V₂TaSn (Cmcm), (001) biaxial strain, ε = -0.75% by DFT-PBEsol → lowest optical phonon at the zone centre (negative if imaginary) 88.06 cm⁻¹
VSe (P6₃/mmc), (0001) biaxial strain, ε = -0.8% by DFT-r2SCAN (remark: not the ground state) → lowest optical phonon at the zone centre (negative if imaginary) 153.2 cm⁻¹
MoSiGe (P3212), -0.75% biaxial strain in the (0001) plane by DFT-HSE06 → lowest optical phonon at the zone centre (negative if imaginary) 160.1 cm⁻¹
Au₄Si (I4̄2m), -4.5% [110] uniaxial strain by DFT-HSE06 → lowest optical phonon at the zone centre (negative if imaginary) 29.96 cm⁻¹
NiAuPb2 (P-3m1), -2.4% biaxial strain in the (10-10) plane by DFT-r2SCAN → lowest optical phonon at the zone centre (negative if imaginary) 73.74 cm⁻¹
Ti₃MoIr₂ (Cmmm), under biaxial strain of +1% in the (001) plane, other dimensions fixed by DFT-PBEsol → lowest optical phonon at the zone centre (negative if imaginary) 108.4 cm⁻¹
TaW2Mo (Immm), at 4 GPa by HISS → lowest optical phonon at the zone centre (negative if imaginary) 164.5 cm⁻¹
B2Sc3N5 (R3m) by DFT-r2SCAN → lowest optical phonon at the zone centre (negative if imaginary) -218.3 cm⁻¹, mean electronic relative permittivity 6.912, long-wavelength refractive index (mean over directions) 2.629, birefringence (extraordinary less ordinary index) -0.124
MgHgGe₂As₄ (I4̄), +1.2% [001] uniaxial strain by PET-OMAD-S (machine-learned potential) → lowest optical phonon at the zone centre (negative if imaginary) 31.11 cm⁻¹
F (C2/m), at 3 GPa by rVV10 → lowest optical phonon at the zone centre (negative if imaginary) 103.6 cm⁻¹
CuCOBr (Pmn2₁) by rVV10 → lowest optical phonon at the zone centre (negative if imaginary) 53.57 cm⁻¹
Ga₂AlBN₄ (P4̄2m), (001) biaxial strain, ε = +1.5% by DFT-PBEsol → lowest optical phonon at the zone centre (negative if imaginary) 196.4 cm⁻¹, mean lattice thermal conductivity at 300 K 72.16 W/(m K), lattice thermal conductivity across the c axis at 300 K 78.07 W/(m K), lattice thermal conductivity along the c axis at 300 K 60.33 W/(m K), mean lattice thermal conductivity at 300 K with a single isotope of each element 77.58 W/(m K)
WMn₂Pt (P4/mmm), +1.6% [110] uniaxial strain by PET-OMat-S (machine-learned potential) → lowest optical phonon at the zone centre (negative if imaginary) 102.8 cm⁻¹
MgCu2SiS4 (Pmn21), -2.4% biaxial strain in the (010) plane by DFT-PBEsol → lowest optical phonon at the zone centre (negative if imaginary) 53.33 cm⁻¹, mean electronic relative permittivity 6.960, long-wavelength refractive index (mean over directions) 2.638
CdGeN₂ (R3̄m) by PET-OMat-S (machine-learned potential) → lowest optical phonon at the zone centre (negative if imaginary) -90.26 cm⁻¹
WMoS₄ (P6̄m2), -1% [112̄0] uniaxial strain by BEEF-vdW → lowest optical phonon at the zone centre (negative if imaginary) 16.51 cm⁻¹
ZrPdCu (I4mm) by PET-MAD-S 1.6 (machine-learned potential) → lowest optical phonon at the zone centre (negative if imaginary) 130.9 cm⁻¹
CaLaPd₂As₂ (P3̄m1), +3.6% [112̄0] uniaxial strain by PET-OMat-S (machine-learned potential) → lowest optical phonon at the zone centre (negative if imaginary) 60.12 cm⁻¹
In₂PAs (P3m1), under biaxial strain of +2.4% in the (0001) plane, other dimensions fixed by DFT-r2SCAN → lowest optical phonon at the zone centre (negative if imaginary) 40.00 cm⁻¹
Ge6SiC (P3m1) by DFT-r2SCAN → lowest optical phonon at the zone centre (negative if imaginary) 56.43 cm⁻¹
TaAg₂Ga₃ (P4mm), in the TaAg₂Al₃ lattice by DFT-PBEsol → lowest optical phonon at the zone centre (negative if imaginary) 24.16 cm⁻¹
LaCu2Zn2 (I4/mmm), +3% biaxial strain in the (110) plane by PET-OMAD-S (machine-learned potential) → lowest optical phonon at the zone centre (negative if imaginary) 86.97 cm⁻¹
CsMg₂GaSe₄ (I4̄2m) by r²SCAN+D3(BJ)-ATM → lowest optical phonon at the zone centre (negative if imaginary) 47.83 cm⁻¹, mean electronic relative permittivity 4.969, long-wavelength refractive index (mean over directions) 2.229
γ-nitrogen (N) by rVV10 → lowest optical phonon at the zone centre (negative if imaginary) 36.76 cm⁻¹